According to rev-vdW-DF2, CH3 adsorbed on the CO-precovered Si-terminated CoSi2(111) surface (3.6 CO/nm²) (slab cell with a surface area of 1.12 nm²) has a shortest C–Si bond length between adsorbate and surface of 1.90 Å and a d(C–H) in the adsorbate of 1.10 Å.
According to LAK on r2SCAN geometries, an O atom (bonded to 2 Ga and 1 Zn; 3.39 Å from the defect) at an O vacancy holding two H (charge +2; as one H on metal and a hydroxyl; the missing O was bonded to 1 Ga and 2 Zn; nearest metals Ga at 1.9 Å, Zn at 2.0 Å, Zn at 2.5 Å, Ga at 3.3 Å and Zn at 3.4 Å) in amorphous In-Ga-Zn-O (In:Ga:Zn = 1:1:2) (remark: such values missed their lab check; a learned potential made the glass) has a ¹⁷O quadrupolar coupling constant C_Q of 4.46 MHz.
According to r2SCAN on r2SCAN+rVV10 geometries, a Cl atom (bonded to Al; one of 3 alike) of intact adsorbed AlCl3 on amorphous Si3N4 surface bearing 4.3 F nm⁻² and 4.3 NH nm⁻² (surface coverage 0.86 nm⁻²) (remark: one small patch, and a learned potential made the glass; the surface is metastable, as it has a lower form) has a Bader charge on Cl in the ground state of -0.81 e, a Cl Bader charge (core-hole state, incl. hole charge) of 0.02 e, a Bader electrons gained by the adsorbate upon core-hole creation (overestimates the charge transfer) of 0.09 and a highest minus lowest initial-state Cl 2p3/2 core-level shift (CLS) among like atoms of 0.39 eV.
At the HSE06 (partly with r2SCAN force constants) + T-matrix and Boltzmann transport level, Cr_i in wurtzite AlN (P63mc, No. 186) (defect conc. 1E20/cm3, q = +3, 3 unpaired e⁻, excl. free-carrier scattering) (remark: the same calculation in r2SCAN missed its lab check on dopants that give free carriers; the defect's scattering is probably a little low; leaves out scattering by the defect's spin or reorientation) shows an average inverse relaxation time for phonon-defect scattering at 2 THz (force-constant change ΔK only) of 0.49 ns⁻¹, an average inverse relaxation time for phonon-defect scattering at 3 THz (force-constant change ΔK only) of 3.4 ns⁻¹, an average inverse relaxation time for phonon-defect scattering at 4 THz (force-constant change ΔK only) of 21 ns⁻¹, an average inverse relaxation time for phonon-defect scattering at 6 THz (force-constant change ΔK only) of 100 ns⁻¹, an average inverse relaxation time for phonon-defect scattering at 8 THz (force-constant change ΔK only) of 160 ns⁻¹ and an average inverse relaxation time for phonon-defect scattering at 12 THz (force-constant change ΔK only) of 240 ns⁻¹.
At the PBEsol ΔSCF on r2SCAN+rVV10 geometries level, an O atom (in CO2; bonded to C) of reacted CO2 (inserted into a surface Si-Si bond) on Si(100)-(2×1), with one F on each dimer atom (coverage 0.85 per nm²) (remark: other products may be lower; less sure, as electrons probably drifted into a level that the hole pulls down) shows an O 1s core ionization energy (relative to the vacuum level of the surface with no adsorbate, calibrated using one experimental peak) of 537.23 eV.
According to r2SCAN+rVV10, the etch step (*Ge)2(*SiH)Ge• + COF2(g) → (*Ge)2(*SiH)GeF + COF(g) (the dangling bond taking F from COF2) on Si0.5Ge0.5(100)-(2×1):H (one H per dimer atom) (A_cell = 1.22 nm²) (remark: one random arrangement of the alloy) has a Ge-F distance at the transition state (a bond that the reaction forms) of 2.16 Å, a scissile F–C bond length in the transition structure of 1.53 Å and a lower limit on the imaginary-mode frequency νi at the saddle point of 540 cm^-1.
At the RPBE on r2SCAN+rVV10 geometries level, a shorted capacitor of wurtzite Al0.67Sc0.33N (0001) on Pt(111) and under Hf-ended HfN(111) (8 cation planes thick, ordered alloy with zigzag chains of the rarer cation, fcc Pt and rock-salt HfN strained to fit the film, abrupt single-domain model, polarized toward the top interface) (remark: the same calculation in HSE06 missed its lab check; a band edge may be pinned at the Fermi level) shows an n-type Schottky barrier with polarisation pointing away from the interface of 1.45 eV, a Schottky barrier for electrons ΦBn (P toward the contact) of 0.25 eV, a hole Schottky barrier height with polarization pointing away from the interface of 1.18 eV and a hole barrier height for polarization directed toward the interface of 2.38 eV.
At the RPBE on r2SCAN geometries level, Bi_C in cubic TaC (Fm-3m, No. 225) (remark: not checked against measurements; may not be converged with the cell's size) shows a dissolution energy of Bi with bulk Bi and diamond as reference states of 10.30 eV.